First-principles data

We ran r2SCAN+rVV10 on a Co atom (in C5H5Co; bonded to 5 C, and to 3 Ir of the surface) of reacted CoCp(CO)2 (split into C5H5Co (on Ir) and 2 × CO (on Ir)) on Ir(111) (clean surface) (adsorbed at an areal density of 0.98/nm²) (remark: other products may be lower) and found that its bond length Co-C is 2.05 Å, its shortest bond length Co-Ir (to the surface) is 2.40 Å, its longest bond length Co-Ir (to the surface) is 2.45 Å and its height above the adsorbate-free surface's top heavy atom is 1.9 Å.